Simulation summary

When the gas-phase dissociation Hf(NMe2)(OH) → Hf(OH) + NMe2 is calculated with PBE0-D3(BJ)//ωB97X-D3(BJ) (remark: not checked against measurements), the bond cleavage energy at 0 K is 3.81 eV.
We ran r2SCAN-D4//ωB97X-D3(BJ) on the gas-phase dissociation YS → Y + S (remark: not checked against measurements; an atom's spin-orbit lowering may be too small) and found that its bond cleavage energy at 0 K is 5.57 eV.
When the gas-phase dissociation WO2(NEtMe)2 → WO(NEtMe)2 + O is calculated with r2SCAN-D4//ωB97X-D3(BJ) (remark: not checked against measurements), the bond cleavage energy at 0 K is 7.45 eV.
We ran r2SCAN-D4//ωB97X-D3(BJ) on the reaction Mo(CO)(N$_2$)(g) → Mo(CO)(g) + N$_2$(g) (remark: not checked against measurements; a ground state's spin is unsure) and found that its bond cleavage energy at 0 K is 1.02 eV.
When the gas-phase dissociation BMeI2 → BMeI + I is calculated with CCSD(T)//ωB97X-D3(BJ) (remark: not checked against measurements), the bond cleavage energy at 0 K is 3.44 eV.
We ran B2GP-PLYP-D3(BJ)//ωB97X-D3(BJ) on the dissociation of PtI$_4$ into PtI$_3$ and I in the gas phase (remark: not checked against measurements) and found that its bond cleavage energy at 0 K is 1.29 eV.
When the gas-phase dissociation InH(NMe3) → In(NMe3) + H is calculated with PBE0-D3(BJ)//ωB97X-D3(BJ) (remark: not checked against measurements), the bond cleavage energy at 0 K is 2.48 eV.
We ran B2GP-PLYP-D3(BJ)//ωB97X-D3(BJ) on the gas-phase dissociation BMe2(NH3) → BMe2 + NH3 (remark: not checked against measurements) and found that its bond cleavage energy at 0 K is 0.76 eV.
When the gas-phase dissociation InEtCl → InCl + C2H5 is calculated with CCSD(T)//ωB97X-D3(BJ) (remark: not checked against measurements), the bond cleavage energy at 0 K is 0.41 eV.
When the dissociation of Si(O)HBr into SiOBr and H in the gas phase is calculated with B2GP-PLYP-D3(BJ)//ωB97X-D3(BJ) (remark: not checked against measurements), the bond cleavage energy at 0 K is 3.39 eV.
When the gas-phase dissociation Me-amd → CH3NCCH3 + NMe (parent molecule: the neutral radical of the N,N'-dimethylacetamidinato ligand) is calculated with ωB97M-V//ωB97X-D3(BJ) (remark: not checked against measurements), the bond cleavage energy at 0 K is 3.45 eV.
We ran r2SCAN-D4//ωB97X-D3(BJ) on the gas-phase dissociation nBuSH → nPr + CH2SH (parent molecule: 1-butanethiol) (remark: not checked against measurements) and found that its bond cleavage energy at 0 K is 3.10 eV.